Computed values

- SrHfO3 with the perovskite structure, (110) thin film at a biaxial misfit strain of -2%, Pnma symmetry, a ≤ b in pseudocubic notation: r2SCAN+rVV10 (remark: not checked against measurements) lattice parameter a 4.069 Å, lattice parameter b 4.069 Å, unit cell parameter c 3.994 Å, volume per formula unit 66.09 Å3, average M–X–M angle between connected octahedra 156.1 °, maximum absolute deviation of the lattice angles α, β, γ from 90° 2.1 °